DFT results

1. BPSG (Si28B6P4O75 model, Si:B:P = 14:3:2), reaction B-O + HCl → B-Cl + H-O of one molecule with one B-O bond, unreacted molecule beside a typical bond of length 1.38 Å, where the B under attack has 3 O neighbors and the departing O has 1 B and 1 P, at 142° to the bond: r2SCAN+rVV10 (remark: the glass is a bond-switching model) distance of the departing oxygen atom from the attacked boron atom 1.38 Å, B–Cl_mol distance at the attacked B 4.37 Å, separation between the incoming molecule's Cl and the transferred H 1.29 Å, separation between the departing oxygen and the hydrogen being transferred 4.53 Å